Simulation summary

Si$_{0.5}$Ge$_{0.5}$(100)-(2×1):H surface (one H on each dimer atom) with 13.1 O per nm² then adsorbed, lateral cell area of 1.23 nm²
functional: r2SCAN+rVV10
remark: a rebuilt layer, which a real surface needn't reach; one random arrangement of the alloy
mean Bader charge before the modification (surface Si bonded to 2 O of the added atoms): 0.34 e
mean Bader charge after the modification (surface Si bonded to 2 O of the added atoms): 2.03 e
mean length of the intact back bonds to Ge, Si before the modification (surface Si bonded to 2 O of the added atoms): 2.388 Å
mean length of the intact back bonds to Ge, Si after the modification (surface Si bonded to 2 O of the added atoms): 2.392 Å